Simulation summary

aqueous conversion of [TiOF(OH)3]²⁻ (distorted square pyramidal, singlet) to [TiF(OH)5]²⁻ (octahedral, singlet), reaction balanced with liquid water by r²SCAN-D4/SMD//B3LYP-D4 with no outer waters (remark: not checked against measurements) → ΔG°(25 °C) 16.9 kJ/mol
gas-phase reaction BMe3(OMe2) → BMe3 + Me2O by PBE0-D3(BJ) (remark: this method missed its lab check) → ΔH$_{diss}$(298 K) of the bond 15.9 kJ/mol, molar reaction entropy Δ_rS_m at 298 K and 1 bar 175 J/(mol K)
fcc Ir(111) / one sheet of 2H-TaS2 / fcc Ir(111) junction, listed from the bottom up, matched at 13:9:13 surface cells, strained by up to 1%, each crystal's close-packed rows turned from the last one's by 14° then 14°, the two leads twinned, taking the sheet's zigzag rows by rev-vdW-DF2 (remark: the same calculation in r2SCAN missed its lab check; an idealized interface) → work of adhesion (between the 2H-TaS2 and the upper Ir) 1.47 J/m²
wurtzite ZnO (P6$_3$mc, no. 186), V$_{\mathrm{Zn}}$ center, charge 0, spin 1, about Cs symmetry, nucleus: Zn with 4 O at 1.94 to 2.00 Å, 2.0 Å from the atom with the most spin, mean of 2 alike, the higher in isotropic coupling's size of 2 such by HSE06 → ⁶⁷Zn quadrupolar coupling constant C$_Q$ 16.7 MHz, quadrupole asymmetry parameter 0.33, net spin within the atom's Voronoi cell 0.006 electrons, s contribution to the site's PAW-sphere spin magnetisation -0.005 electrons, p-orbital spin population in the atom's PAW sphere -0.006 electrons, integrated d spin density inside the atomic PAW sphere 0.017 electrons
alpha-RhBi$_2$, crystal structure from r2SCAN, cell edges b, a, c in order of increasing length by PBEsol + Boltzmann transport with a constant mean free path (remark: not checked against measurements) → orbital MR (B ⊥ I, Bλ = 100 T nm, three-axis average) 3.2 %, orbital MR (B ⊥ I, Bλ = 1000 T nm, three-axis average) 110 %, longitudinal orbital magnetoresistance Δρ/ρ at Bℓ = 100 T nm, averaged over three axes 1.6 %, longitudinal orbital magnetoresistance Δρ/ρ at Bℓ = 1000 T nm, averaged over three axes 24 %
ZB InP, O$_{\mathrm{P}}$ center, charge 0, spin 1/2, about Td symmetry, nucleus: P with 4 In at 2.55 to 2.58 Å, 4.09 Å from the atom with the most spin, mean of 12 alike by DD-PBE0 on HSE06 geometries (remark: the isotropic part lacks core polarization) → isotropic hfcc a(³¹P) 46.2 MHz, dipolar ³¹P hyperfine coupling T (A∥ = A$_{iso}$ + 2T) 6.02 MHz
decomposition of surface-bound CHCHCHCCCHO to surface-bound CCHCHCCCHO and hydrogen adatom on Ir(211) by harmonic transition-state theory on r²SCAN+rVV10//rev-vdW-DF2 (remark: the same calculation in rev-vdW-DF2 missed its lab check on barriers) → log10 of the forward rate constant in s⁻¹ at 200 °C 9.1, log10 of the forward rate constant in s⁻¹ at 300 °C 9.9, log10 of the forward rate constant in s⁻¹ at 400 °C 10.4, log10 of the reverse reaction rate per site in s⁻¹ at unit coverages and 300 °C 4.3
180°-twisted (antiparallel) ZrSe$_2$ bilayer whose stacking slides from AbC AcB to AbC BaC, +2% in-plane biaxial strain, sites labeled bottom to top, uppercase for anions and lowercase for cations by rev-vdW-DF2 (remark: not checked against measurements) → a (fixed at the monolayer value for the given strain) 3.844 Å, change in the electrostatic potential step (top vacuum minus bottom vacuum) -140.2 mV, switchable 2D polarisation (half the magnitude of the change in vertical dipole per unit area) 0.621 pC/m, monolayer C$_{11}$^2D 59.4 N/m, monolayer C$_{12}$^2D 8.8 N/m
ScSi(010) surface reaction cyclo[CH(SiCl$_2$)CHCHCHCH](ad) → cyclo[CH(SiCl)CHCHCHCH](ad) + Cl(ad) (Sc/Si-terminated, axis convention c < a < b) by RPBE//rev-vdW-DF2 (remark: not checked against measurements; the program warned about an electronic state) → reaction energy at infinite separation of the adsorbed species 0.29 eV
one N atom replacing one O atom in amorphous In-Zn oxide (In:Zn atomic ratio 1:5), O site, first-shell Zn at 1.94, 1.96, 1.96 and 2.03 Å in the undefected cell by r2SCAN (remark: a learned potential made the glass; not checked against measurements, and a related check on crystals missed; the RPA puts such levels lower in energy; one site in one model) → (-/+) thermodynamic transition level below the conduction band edge 0.59 eV
bare monoclinic WO3(001), ordered monolayer of the carboxylic acid C12H24O2 (R-COOH → RCOO* + H*, R = undecyl, H* on a surface anion), 1.84 molecules per nm², 1 per cell by rev-vdW-DF2 (remark: not checked against measurements; protons moved, so the layer isn't quite the equation's product) → SAM formation energy per molecule vs the unfunctionalized surface and gas-phase precursor (negative if exothermic) -2.01 eV, grafting energy per unit area from the vapour onto the ungrafted surface (negative = favourable) -3.7 eV/nm²
gas-phase reaction Ru(chd)(CO)2 + SiF(OH)(OSiH3)2 → RuH(OSiF(OSiH3)2)(chd)(CO)2, second reactant: a molecular model of a silanol beside a fluoride; surface modeled: silica; chd: 1,3-cyclohexadiene by transition-state theory with Eckart tunneling on ωB97M-V//ωB97X-D3(BJ) (remark: not checked against measurements; part of the path wasn't followed, so the barrier may be higher) → log10 of the fraction of collisions leading to reaction at 100 °C (high-pressure limit) -15.8, log10 of the fraction of collisions leading to reaction at 200 °C (high-pressure limit) -14.3, log10 of the fraction of collisions leading to reaction at 300 °C (high-pressure limit) -13.2, log10 of the fraction of collisions leading to reaction at 400 °C (high-pressure limit) -12.4